With r²SCAN, we obtain for the $\mathrm{Al_{Zn}}$-$\mathrm{Na_{Zn}}$ associate in zinc monoxide (charge 0, C1 symmetry, local vibrational mode: the 6th highest of 7, in a phonon gap) a vibration angle of the defect's Al atom with respect to the c-axis of 83 °.